Relaxed structures from a DFT study of W on Si's site at the Si core of the Frank partial of vacancy type in SiC (P63mc)

They can include metastable forms and reference structures, such as a clean host or a free molecule. Learned potentials proposed many of the starting structures, and made any amorphous part.

The defect in the perfect supercell (C384Si383W, charge -2), relaxed in r2SCAN with forces of up to 0.24 eV/Å left:
768
Lattice="15.992 -20.1532 0 15.992 20.1532 0 0 0 12.3107" pbc="T T T"
Si 17.737 -17.681 0
C 17.77 -15.753 0
Si 15.99 -15.137 0
C 10.659 -13.228 0
C 15.991 -13.235 0
C 21.324 -13.226 0
Si 14.216 -12.605 0
Si 19.543 -12.602 0
C 8.883 -10.702 0
C 14.214 -10.705 0
C 19.545 -10.703 0
Si 10.66 -10.08 0
Si 15.991 -10.084 0
Si 21.321 -10.08 0
C 10.661 -8.19 0
C 15.991 -8.192 0
C 21.321 -8.19 0
Si 7.106 -7.557 0
Si 12.437 -7.56 0
Si 17.768 -7.561 0
Si 23.099 -7.558 0
C 7.109 -5.664 0
C 12.438 -5.665 0
C 17.767 -5.665 0
C 23.097 -5.664 0.001
Si 5.329 -5.035 0
Si 10.661 -5.041 0
Si 15.991 -5.042 0
Si 21.322 -5.041 0
Si 26.655 -5.034 0.001
C 5.332 -3.15 0
C 10.664 -3.152 0
C 15.991 -3.152 0
C 21.318 -3.152 0
C 26.647 -3.148 0
Si 3.538 -2.515 0
Si 8.885 -2.521 0
Si 14.215 -2.521 0
Si 19.544 -2.521 0
Si 24.875 -2.519 0
C 29.941 -0.685 0.001
C 3.556 -0.621 0
C 8.891 -0.626 0
C 14.216 -0.626 0
C 19.541 -0.626 0
C 24.86 -0.625 0
Si 5.328 -0.002 0
Si 10.662 -0.002 0
Si 15.991 -0.002 0
Si 21.318 -0.002 0
Si 26.644 -0.006 0
C 5.337 1.89 0
C 10.664 1.887 0
C 15.991 1.887 0
C 21.318 1.887 0
C 26.645 1.886 0
Si 7.107 2.518 0
Si 12.438 2.518 0
Si 17.768 2.519 0
Si 23.098 2.517 0
Si 28.43 2.513 0
C 7.111 4.414 0
C 12.439 4.413 0
C 17.767 4.413 0
C 23.096 4.413 0
C 28.426 4.413 0
Si 5.331 5.037 0
Si 10.661 5.037 0
Si 15.991 5.038 0
Si 21.322 5.037 0
Si 26.655 5.033 0
C 10.661 6.926 0
C 15.991 6.925 0
C 21.321 6.925 0
Si 8.883 7.557 0
Si 14.214 7.559 0
Si 19.544 7.558 0
Si 24.876 7.555 0
C 8.884 9.451 0
C 14.214 9.451 0
C 19.545 9.451 0
Si 10.661 10.077 0
Si 15.991 10.081 0
Si 21.321 10.076 0
C 10.659 11.963 0
C 15.991 11.964 0
C 21.323 11.96 0
Si 12.438 12.599 0
Si 17.764 12.607 0
C 12.435 14.487 0.001
C 17.765 14.498 0.001
Si 15.99 15.168 0.001
C 15.99 17.054 0.002
Si 14.169 17.653 0
Si 15.116 -17.68 1.511
C 15.1 -15.753 1.54
Si 13.331 -15.128 1.539
Si 18.652 -15.128 1.533
C 13.325 -13.23 1.539
C 18.657 -13.231 1.538
Si 11.551 -12.601 1.539
Si 16.879 -12.605 1.537
C 11.549 -10.703 1.539
C 16.88 -10.705 1.538
C 22.211 -10.702 1.539
Si 7.995 -10.078 1.539
Si 13.326 -10.082 1.538
Si 18.656 -10.082 1.538
C 7.996 -8.19 1.539
C 13.326 -8.191 1.539
C 18.656 -8.191 1.539
C 23.986 -8.19 1.539
Si 9.772 -7.559 1.539
Si 15.103 -7.561 1.539
Si 20.433 -7.56 1.539
Si 25.765 -7.556 1.539
C 9.774 -5.664 1.539
C 15.103 -5.665 1.539
C 20.432 -5.665 1.539
C 25.762 -5.664 1.539
Si 7.995 -5.039 1.539
Si 13.326 -5.042 1.539
Si 18.656 -5.042 1.539
Si 23.988 -5.039 1.54
C 2.685 -3.167 1.542
C 8.001 -3.151 1.539
C 13.328 -3.152 1.539
C 18.654 -3.152 1.539
C 23.982 -3.151 1.54
Si 6.218 -2.521 1.538
Si 11.55 -2.521 1.539
Si 16.879 -2.521 1.539
Si 22.209 -2.521 1.539
Si 27.538 -2.517 1.545
C 6.228 -0.625 1.539
C 11.553 -0.626 1.538
C 16.878 -0.626 1.539
C 22.201 -0.626 1.54
Si 7.998 -0.003 1.538
Si 13.327 -0.002 1.539
Si 18.655 -0.002 1.539
Si 23.981 -0.003 1.54
Si 29.268 0.013 1.548
C 2.676 1.896 1.544
C 8.001 1.888 1.539
C 13.328 1.887 1.539
C 18.655 1.887 1.539
C 23.981 1.887 1.54
C 29.304 1.897 1.545
Si 4.442 2.52 1.539
Si 9.773 2.518 1.539
Si 15.103 2.519 1.539
Si 20.432 2.518 1.539
Si 25.764 2.515 1.539
C 4.447 4.417 1.539
C 9.775 4.413 1.539
C 15.103 4.413 1.539
C 20.432 4.413 1.539
C 25.761 4.413 1.539
Si 7.996 5.036 1.539
Si 13.326 5.038 1.539
Si 18.656 5.038 1.539
Si 23.988 5.035 1.539
C 7.996 6.926 1.539
C 13.326 6.925 1.539
C 18.655 6.925 1.539
C 23.985 6.925 1.539
Si 6.217 7.555 1.539
Si 11.549 7.558 1.539
Si 16.879 7.559 1.539
Si 22.21 7.557 1.539
C 11.549 9.451 1.539
C 16.879 9.451 1.538
C 22.21 9.45 1.539
Si 7.995 10.075 1.539
Si 13.326 10.079 1.539
Si 18.656 10.079 1.538
C 13.326 11.964 1.539
C 18.656 11.965 1.538
Si 15.104 12.607 1.536
Si 20.434 12.596 1.538
C 15.102 14.497 1.536
C 20.438 14.484 1.539
Si 13.323 15.117 1.543
Si 18.66 15.116 1.539
C 29.302 -3.167 1.552
C 27.49 -0.626 1.564
Si 2.696 0.012 1.571
Si 16.901 17.649 1.577
C 1.018 -0.687 1.756
C 15.989 -18.256 3.087
Si 17.766 -17.64 3.075
C 17.768 -15.74 3.078
Si 15.987 -15.128 3.071
C 10.658 -13.226 3.078
C 15.991 -13.23 3.077
C 21.323 -13.227 3.079
Si 14.215 -12.601 3.076
Si 19.543 -12.602 3.076
C 8.883 -10.702 3.078
C 14.214 -10.703 3.077
C 19.545 -10.704 3.077
Si 10.66 -10.08 3.077
Si 15.991 -10.083 3.077
Si 21.321 -10.08 3.078
C 10.661 -8.19 3.078
C 15.991 -8.191 3.078
C 21.321 -8.191 3.078
Si 7.106 -7.557 3.078
Si 12.437 -7.56 3.078
Si 17.768 -7.561 3.078
Si 23.098 -7.559 3.078
C 7.11 -5.665 3.079
C 12.439 -5.665 3.078
C 17.767 -5.665 3.078
C 23.096 -5.665 3.078
Si 5.33 -5.037 3.076
Si 10.661 -5.04 3.078
Si 15.991 -5.042 3.078
Si 21.321 -5.041 3.078
Si 26.653 -5.038 3.08
C 5.34 -3.153 3.08
C 10.665 -3.152 3.078
C 15.991 -3.152 3.078
C 21.318 -3.152 3.078
C 26.643 -3.154 3.082
Si 3.559 -2.517 3.076
Si 8.886 -2.521 3.078
Si 14.215 -2.521 3.078
Si 19.543 -2.521 3.078
Si 24.872 -2.52 3.081
C 3.6 -0.626 3.1
C 8.891 -0.625 3.077
C 14.216 -0.626 3.077
C 19.54 -0.626 3.078
C 24.853 -0.625 3.086
C 30.204 -0.62 3.073
Si 0.013 0.013 3.113
Si 5.35 -0.002 3.088
Si 10.664 -0.002 3.077
Si 15.991 -0.002 3.077
Si 21.317 -0.002 3.078
Si 26.631 -0.002 3.088
C 5.34 1.89 3.079
C 10.665 1.887 3.078
C 15.991 1.887 3.078
C 21.317 1.887 3.078
C 26.643 1.89 3.083
Si 7.109 2.518 3.078
Si 12.439 2.518 3.078
Si 17.767 2.519 3.078
Si 23.097 2.518 3.078
Si 28.427 2.521 3.079
C 7.111 4.414 3.078
C 12.439 4.413 3.078
C 17.767 4.413 3.078
C 23.096 4.413 3.078
C 28.424 4.418 3.081
Si 5.329 5.035 3.077
Si 10.661 5.037 3.078
Si 15.991 5.038 3.078
Si 21.321 5.037 3.078
Si 26.652 5.036 3.078
C 10.661 6.925 3.078
C 15.991 6.925 3.078
C 21.32 6.926 3.078
Si 8.883 7.556 3.078
Si 14.214 7.558 3.078
Si 19.544 7.559 3.078
Si 24.875 7.556 3.078
C 8.883 9.45 3.078
C 14.214 9.45 3.078
C 19.544 9.452 3.077
Si 10.66 10.076 3.078
Si 15.99 10.079 3.077
Si 21.321 10.077 3.078
C 10.659 11.962 3.078
C 15.99 11.964 3.077
C 21.322 11.963 3.079
Si 12.437 12.596 3.079
Si 17.767 12.6 3.077
C 12.433 14.483 3.082
C 17.767 14.488 3.078
Si 15.986 15.116 3.081
C 15.983 16.985 3.093
Si 14.22 17.638 3.064
Si 15.1 -17.631 4.615
C 15.098 -15.734 4.618
Si 13.324 -15.116 4.617
Si 18.653 -15.121 4.615
C 13.324 -13.225 4.617
C 18.657 -13.229 4.617
Si 11.549 -12.598 4.616
Si 16.879 -12.602 4.615
C 11.548 -10.701 4.616
C 16.88 -10.703 4.616
C 22.21 -10.703 4.617
Si 7.995 -10.078 4.617
Si 13.326 -10.081 4.616
Si 18.656 -10.082 4.616
C 7.996 -8.19 4.617
C 13.326 -8.19 4.616
C 18.656 -8.191 4.617
C 23.986 -8.191 4.617
Si 9.772 -7.559 4.617
Si 15.103 -7.561 4.616
Si 20.433 -7.56 4.617
Si 25.764 -7.558 4.617
C 9.775 -5.665 4.617
C 15.103 -5.665 4.617
C 20.431 -5.665 4.617
C 25.76 -5.666 4.618
Si 7.996 -5.039 4.617
Si 13.327 -5.041 4.617
Si 18.656 -5.042 4.617
Si 23.986 -5.04 4.618
C 8.003 -3.152 4.618
C 13.329 -3.152 4.617
C 18.654 -3.152 4.617
C 23.979 -3.152 4.619
C 2.666 -3.147 4.617
C 29.314 -3.15 4.615
Si 6.222 -2.52 4.617
Si 11.551 -2.521 4.616
Si 16.879 -2.522 4.616
Si 22.207 -2.521 4.618
Si 27.541 -2.521 4.616
C 0.889 -0.626 4.649
C 6.241 -0.625 4.623
C 11.555 -0.626 4.615
C 16.877 -0.626 4.616
C 22.199 -0.626 4.619
C 27.532 -0.625 4.618
Si 2.668 -0.007 4.617
Si 8.006 -0.002 4.62
Si 13.328 -0.002 4.616
Si 18.653 -0.002 4.616
Si 23.977 -0.002 4.62
Si 29.317 -0.002 4.613
C 2.667 1.886 4.617
C 8.003 1.888 4.617
C 13.328 1.887 4.616
C 18.654 1.887 4.617
C 23.98 1.888 4.618
C 29.312 1.891 4.618
Si 4.441 2.514 4.616
Si 9.775 2.518 4.617
Si 15.103 2.519 4.617
Si 20.431 2.519 4.617
Si 25.761 2.519 4.618
C 4.442 4.412 4.616
C 9.775 4.413 4.617
C 15.104 4.413 4.617
C 20.431 4.413 4.617
C 25.759 4.415 4.618
Si 7.995 5.036 4.617
Si 13.326 5.038 4.617
Si 18.656 5.038 4.617
Si 23.986 5.037 4.617
C 7.996 6.926 4.617
C 13.326 6.925 4.617
C 18.655 6.926 4.617
C 23.985 6.926 4.617
Si 6.217 7.555 4.617
Si 11.549 7.557 4.617
Si 16.879 7.559 4.616
Si 22.209 7.557 4.617
C 11.548 9.45 4.617
C 16.879 9.451 4.616
C 22.21 9.451 4.617
Si 7.995 10.075 4.617
Si 13.326 10.076 4.617
Si 18.656 10.079 4.616
C 13.324 11.959 4.617
C 18.656 11.964 4.617
Si 15.101 12.596 4.617
Si 20.432 12.599 4.616
C 15.098 14.482 4.619
C 20.434 14.491 4.617
Si 13.325 15.119 4.617
Si 18.652 15.121 4.615
Si 16.872 17.637 4.618
C 15.986 -18.26 6.155
Si 17.765 -17.64 6.155
C 17.767 -15.74 6.155
Si 15.988 -15.118 6.155
C 10.658 -13.226 6.155
C 15.991 -13.226 6.155
C 21.322 -13.229 6.155
Si 14.215 -12.599 6.155
Si 19.543 -12.6 6.155
C 8.883 -10.702 6.155
C 14.214 -10.701 6.155
C 19.545 -10.703 6.155
Si 10.66 -10.079 6.155
Si 15.992 -10.082 6.155
Si 21.321 -10.08 6.155
C 10.661 -8.19 6.155
C 15.991 -8.191 6.155
C 21.32 -8.191 6.155
Si 7.106 -7.557 6.155
Si 12.438 -7.56 6.155
Si 17.768 -7.561 6.155
Si 23.098 -7.559 6.155
C 7.108 -5.664 6.156
C 12.439 -5.665 6.156
C 17.767 -5.665 6.156
C 23.095 -5.665 6.156
Si 5.328 -5.036 6.156
Si 10.662 -5.041 6.156
Si 15.991 -5.042 6.156
Si 21.32 -5.041 6.156
Si 26.652 -5.037 6.156
C 5.335 -3.15 6.156
C 10.666 -3.152 6.155
C 15.991 -3.152 6.155
C 21.316 -3.153 6.155
C 26.646 -3.151 6.156
Si 3.552 -2.516 6.156
Si 8.889 -2.521 6.155
Si 14.215 -2.521 6.155
Si 19.542 -2.521 6.155
Si 24.873 -2.52 6.156
C 3.565 -0.625 6.155
C 8.899 -0.626 6.155
C 14.216 -0.626 6.155
C 19.537 -0.626 6.155
C 24.867 -0.625 6.155
C 30.201 -0.624 6.156
Si -0.001 -0.001 6.155
Si 5.337 -0.004 6.155
Si 10.668 -0.002 6.155
Si 15.991 -0.002 6.155
Si 21.314 -0.002 6.155
Si 26.65 -0.003 6.155
C 5.335 1.887 6.155
C 10.666 1.887 6.155
C 15.991 1.887 6.155
C 21.316 1.888 6.155
C 26.646 1.889 6.155
Si 7.108 2.517 6.155
Si 12.44 2.519 6.155
Si 17.767 2.519 6.155
Si 23.095 2.519 6.155
Si 28.428 2.518 6.155
C 7.109 4.413 6.155
C 12.44 4.413 6.156
C 17.767 4.413 6.156
C 23.094 4.414 6.156
C 28.424 4.416 6.155
Si 5.328 5.033 6.155
Si 10.662 5.037 6.155
Si 15.991 5.038 6.156
Si 21.32 5.038 6.156
Si 26.651 5.037 6.155
C 10.661 6.925 6.155
C 15.991 6.925 6.155
C 21.32 6.926 6.155
Si 8.884 7.557 6.155
Si 14.214 7.558 6.155
Si 19.544 7.559 6.155
Si 24.875 7.557 6.155
C 14.214 9.449 6.155
C 8.883 9.451 6.155
C 19.544 9.451 6.155
Si 10.661 10.076 6.155
Si 15.991 10.078 6.155
Si 21.321 10.078 6.155
C 10.659 11.962 6.155
C 15.991 11.961 6.156
C 21.322 11.964 6.155
Si 12.438 12.598 6.156
Si 17.767 12.6 6.156
C 12.434 14.488 6.156
C 17.767 14.491 6.156
Si 15.985 15.117 6.156
C 15.987 16.998 6.156
Si 14.212 17.632 6.156
Si 15.1 -17.63 7.695
C 15.098 -15.734 7.692
Si 13.323 -15.116 7.693
Si 18.653 -15.121 7.696
C 13.324 -13.225 7.694
C 18.657 -13.229 7.694
Si 11.549 -12.598 7.695
Si 16.878 -12.601 7.695
C 11.548 -10.701 7.694
C 16.88 -10.703 7.694
C 22.21 -10.703 7.694
Si 7.995 -10.078 7.694
Si 13.326 -10.081 7.695
Si 18.656 -10.082 7.694
C 7.996 -8.19 7.694
C 13.326 -8.19 7.694
C 18.656 -8.191 7.694
C 23.986 -8.191 7.694
Si 9.772 -7.559 7.694
Si 15.103 -7.561 7.695
Si 20.433 -7.56 7.695
Si 25.764 -7.557 7.694
C 9.775 -5.665 7.694
C 15.103 -5.665 7.695
C 20.431 -5.665 7.695
C 25.76 -5.666 7.694
Si 7.996 -5.039 7.694
Si 13.327 -5.041 7.695
Si 18.656 -5.042 7.695
Si 23.986 -5.04 7.694
C 8.003 -3.152 7.693
C 13.329 -3.152 7.695
C 18.654 -3.152 7.695
C 23.979 -3.152 7.693
C 2.666 -3.147 7.695
C 29.314 -3.15 7.697
Si 6.222 -2.52 7.694
Si 11.551 -2.521 7.695
Si 16.879 -2.521 7.695
Si 22.207 -2.521 7.693
Si 27.541 -2.521 7.695
C 0.889 -0.625 7.661
C 6.241 -0.625 7.687
C 11.555 -0.626 7.695
C 16.877 -0.626 7.694
C 22.199 -0.626 7.692
C 27.532 -0.625 7.693
Si 2.668 -0.007 7.693
Si 8.006 -0.002 7.691
Si 13.328 -0.002 7.695
Si 18.653 -0.002 7.694
Si 23.977 -0.002 7.691
Si 29.317 -0.002 7.699
C 2.667 1.886 7.693
C 8.003 1.888 7.693
C 13.328 1.887 7.695
C 18.654 1.887 7.695
C 23.98 1.888 7.693
C 29.312 1.891 7.693
Si 4.441 2.514 7.695
Si 9.775 2.518 7.694
Si 15.103 2.519 7.695
Si 20.431 2.519 7.695
Si 25.761 2.519 7.693
C 4.442 4.412 7.695
C 9.775 4.413 7.694
C 15.104 4.413 7.695
C 20.431 4.413 7.695
C 25.759 4.415 7.693
Si 7.995 5.036 7.694
Si 13.327 5.038 7.695
Si 18.656 5.038 7.695
Si 23.986 5.037 7.694
C 7.996 6.926 7.694
C 13.326 6.925 7.695
C 18.655 6.926 7.695
C 23.985 6.926 7.694
Si 6.217 7.555 7.694
Si 11.549 7.557 7.694
Si 16.879 7.559 7.695
Si 22.209 7.557 7.694
C 11.549 9.45 7.694
C 16.879 9.451 7.695
C 22.21 9.451 7.694
Si 7.995 10.075 7.694
Si 13.326 10.076 7.694
Si 18.656 10.079 7.694
C 13.324 11.96 7.694
C 18.656 11.964 7.694
Si 15.101 12.596 7.694
Si 20.432 12.599 7.695
C 15.098 14.482 7.693
C 20.434 14.491 7.695
Si 13.325 15.119 7.695
Si 18.652 15.121 7.697
Si 16.872 17.637 7.694
C 15.989 -18.255 9.223
Si 17.766 -17.64 9.236
C 17.768 -15.74 9.233
Si 15.987 -15.128 9.239
C 10.658 -13.227 9.233
C 15.99 -13.23 9.233
C 21.323 -13.227 9.232
Si 14.215 -12.601 9.234
Si 19.543 -12.602 9.234
C 8.883 -10.702 9.233
C 14.214 -10.703 9.233
C 19.545 -10.704 9.233
Si 10.66 -10.08 9.233
Si 15.991 -10.083 9.233
Si 21.321 -10.08 9.233
C 10.661 -8.19 9.233
C 15.991 -8.191 9.233
C 21.321 -8.191 9.233
Si 7.106 -7.557 9.233
Si 12.437 -7.56 9.233
Si 17.768 -7.561 9.233
Si 23.098 -7.559 9.233
C 7.11 -5.665 9.233
C 12.439 -5.665 9.233
C 17.767 -5.665 9.234
C 23.096 -5.665 9.233
Si 5.33 -5.037 9.235
Si 10.661 -5.04 9.233
Si 15.991 -5.042 9.234
Si 21.321 -5.041 9.233
Si 26.653 -5.038 9.231
C 5.34 -3.153 9.231
C 10.665 -3.152 9.233
C 15.991 -3.152 9.233
C 21.318 -3.152 9.233
C 26.643 -3.154 9.229
Si 3.558 -2.516 9.235
Si 8.886 -2.521 9.233
Si 14.215 -2.521 9.233
Si 19.543 -2.521 9.233
Si 24.872 -2.52 9.23
C 3.601 -0.626 9.21
C 8.891 -0.625 9.233
C 14.216 -0.626 9.233
C 19.54 -0.626 9.233
C 24.853 -0.625 9.225
C 30.204 -0.62 9.238
Si 0.013 0.014 9.196
Si 5.351 -0.002 9.223
Si 10.663 -0.002 9.233
Si 15.991 -0.002 9.233
Si 21.317 -0.002 9.232
Si 26.631 -0.002 9.223
C 5.34 1.89 9.232
C 10.665 1.887 9.233
C 15.991 1.887 9.233
C 21.317 1.887 9.233
C 26.643 1.89 9.228
Si 7.109 2.519 9.232
Si 12.439 2.518 9.233
Si 17.767 2.519 9.233
Si 23.097 2.518 9.233
Si 28.427 2.521 9.232
C 7.111 4.415 9.233
C 12.439 4.413 9.233
C 17.767 4.413 9.233
C 23.096 4.414 9.233
C 28.424 4.418 9.23
Si 5.33 5.035 9.234
Si 10.661 5.037 9.233
Si 15.991 5.038 9.233
Si 21.321 5.037 9.233
Si 26.652 5.036 9.232
C 10.661 6.925 9.233
C 15.991 6.925 9.233
C 21.32 6.926 9.233
Si 8.883 7.557 9.233
Si 14.214 7.558 9.233
Si 19.544 7.559 9.233
Si 24.875 7.556 9.233
C 8.883 9.45 9.233
C 14.214 9.45 9.233
C 19.544 9.452 9.233
Si 10.66 10.076 9.233
Si 15.99 10.079 9.234
Si 21.321 10.077 9.233
C 10.659 11.962 9.233
C 15.99 11.964 9.234
C 21.322 11.963 9.232
Si 12.437 12.596 9.232
Si 17.767 12.6 9.234
C 12.433 14.483 9.23
C 17.767 14.488 9.234
Si 15.986 15.117 9.231
C 15.983 16.986 9.22
Si 14.22 17.639 9.248
C 1.022 -0.685 10.55
C 27.49 -0.626 10.748
Si 2.699 0.014 10.738
Si 16.9 17.651 10.735
Si 15.116 -17.68 10.799
C 15.1 -15.752 10.771
Si 13.331 -15.128 10.773
Si 18.652 -15.128 10.778
C 13.325 -13.23 10.771
C 18.657 -13.231 10.772
Si 11.551 -12.6 10.772
Si 16.878 -12.605 10.773
C 11.549 -10.703 10.772
C 16.88 -10.705 10.772
C 22.211 -10.702 10.771
Si 7.995 -10.078 10.772
Si 13.326 -10.082 10.772
Si 18.656 -10.082 10.772
C 7.996 -8.19 10.772
C 13.326 -8.191 10.772
C 18.656 -8.191 10.772
C 23.986 -8.19 10.772
Si 9.772 -7.559 10.772
Si 15.103 -7.561 10.772
Si 20.433 -7.56 10.772
Si 25.765 -7.556 10.772
C 9.774 -5.664 10.772
C 15.103 -5.665 10.772
C 20.432 -5.665 10.772
C 25.762 -5.664 10.772
Si 7.995 -5.039 10.772
Si 13.326 -5.042 10.772
Si 18.656 -5.042 10.772
Si 23.988 -5.039 10.772
C 2.684 -3.167 10.77
C 8.001 -3.151 10.772
C 13.328 -3.152 10.772
C 18.655 -3.152 10.772
C 23.982 -3.151 10.771
C 29.302 -3.167 10.759
Si 6.217 -2.521 10.773
Si 11.55 -2.521 10.772
Si 16.879 -2.521 10.772
Si 22.209 -2.521 10.772
Si 27.538 -2.517 10.766
C 6.228 -0.625 10.771
C 11.553 -0.626 10.772
C 16.878 -0.626 10.772
C 22.201 -0.626 10.771
Si 7.998 -0.002 10.772
Si 13.327 -0.002 10.772
Si 18.655 -0.002 10.772
Si 23.981 -0.003 10.771
Si 29.268 0.013 10.764
C 2.677 1.898 10.767
C 8.001 1.888 10.772
C 13.328 1.887 10.772
C 18.655 1.887 10.772
C 23.981 1.887 10.771
C 29.303 1.897 10.766
Si 4.443 2.521 10.772
Si 9.773 2.518 10.772
Si 15.103 2.519 10.772
Si 20.432 2.518 10.772
Si 25.764 2.515 10.772
C 4.447 4.417 10.772
C 9.775 4.413 10.772
C 15.103 4.413 10.772
C 20.432 4.413 10.772
C 25.761 4.413 10.772
Si 7.996 5.037 10.772
Si 13.326 5.038 10.772
Si 18.656 5.038 10.772
Si 23.988 5.035 10.772
C 7.996 6.926 10.772
C 13.326 6.925 10.772
C 18.655 6.925 10.772
C 23.985 6.925 10.772
Si 6.217 7.555 10.772
Si 11.549 7.558 10.772
Si 16.879 7.559 10.772
Si 22.21 7.557 10.772
C 11.549 9.451 10.772
C 16.879 9.451 10.772
C 22.21 9.45 10.771
Si 7.995 10.075 10.772
Si 13.326 10.079 10.772
Si 18.656 10.079 10.773
C 13.326 11.964 10.772
C 18.656 11.965 10.773
Si 15.104 12.607 10.775
Si 20.434 12.596 10.773
C 15.102 14.497 10.776
C 20.438 14.484 10.773
Si 13.323 15.117 10.769
Si 18.659 15.117 10.773
C 15.99 -18.333 12.309
W 15.992 19.714 12.305
